| crystal | system | functional | remark | O 1s XPS binding energy shift (initial-state approximation) referenced to the mean of all O sites in the defect-free film [eV] | initial-state O 1s core-level shift (CLS) from the same atom's binding energy in the pristine structure [eV] |
|---|---|---|---|---|---|
| amorphous InGaZnO4 | O atom (bonded to 1 Ga and 3 Zn; 3.92 Å from the defect) at interstitial H (charge -1; as H on metal; nearest metals Zn at 1.7 Å, Zn at 1.8 Å, Ga at 3.0 Å, Ga at 3.0 Å and Zn at 3.2 Å) | r2SCAN meta-GGA | not checked against measurements; a learned potential made the glass; usually not the lowest form at this charge; without the cell's charged background, about 0.2 eV higher per unit of positive charge; with the core hole its sign may differ | 0.52 | -0.19 |